{"compound": "bare zinc-blende ZnS(110)", "system": "recoil ejection of S from the surface, S atom 2.05 Å below the topmost atom, with 4 S-Zn bonds to the surface, recoil along the outward surface normal, 1.22 nm² cell, 0 K", "method": "r2SCAN", "mean sulfur-zinc bond length to the surface before the kick [Å]": 2.32, "Bader charge on the kicked S atom before the kick [e]": -0.93, "mean partial charge from Bader analysis on the zinc attached to it before momentum transfer [e]": 0.92}